Calculated properties

RPBE//r2SCAN+rVV10 run on hydroxylated α-cristobalite SiO2(101) surface with a single-silanol density of 4.9 OH/nm², etch step (*O)2(*S)SiF + HF(g) + H2O(g) → (*O)(*S)SiF2 + *OH + H2O(g) (HF breaking the Si-O back bond, with H2O as the proton's relay; S in place of one of the site's O neighbours), surface unit cell of 1.63 nm² (remark: not checked against measurements) finished: E_coads of both molecules before reaction (negative if bound) = -0.60 eV, energy of reaction between the separated reactants and the separated products = 0.40 eV, lowest reaction energy found among the sites, separated reactants to separated products = -0.03 eV, energy of the adsorbed products relative to the separated reactants, before desorption = 0.43 eV